Computed values

| Compound | Symmetry | Case | Functional | Remark | Result |
|---|---|---|---|---|---|
| Ru | P63/mmc | O migration by the interstitial mechanism | r2SCAN meta-GGA | this method missed its lab check on diffusivities; reaching this path from the most stable site may cost more | migration barrier for diffusion in three dimensions (without zero-point energy) 1.45 eV; migration barrier for diffusion in three dimensions (with zero-point energy) 1.41 eV |
| copper (Cu) | Fm-3m | B<sub>i</sub> migration | r2SCAN meta-GGA | this method missed its lab check on diffusivities | migration barrier for diffusion in three dimensions (without zero-point energy) 0.95 eV; migration barrier for diffusion in three dimensions (with zero-point energy) 0.92 eV |
| iridium (Ir) | Fm-3m | Cl<sub>i</sub> migration | RPBE on rescaled r2SCAN geometries | not checked against measurements; the small cell strains the interstitial, raising its energy; the small cell strains the saddle, raising its energy | migration barrier for diffusion in three dimensions (without zero-point energy) 1.90 eV; migration barrier for diffusion in three dimensions (with zero-point energy from r2SCAN) 1.87 eV |
| MoC | P-6m2 | H migration by the interstitial mechanism | RPBE on rescaled r2SCAN geometries | not checked against measurements; one hop wasn't confirmed by a DFT saddle, so a barrier may be higher | migration barrier for diffusion in three dimensions (without zero-point energy) 1.10 eV; migration barrier for diffusion in three dimensions (with zero-point energy from r2SCAN) 1.11 eV |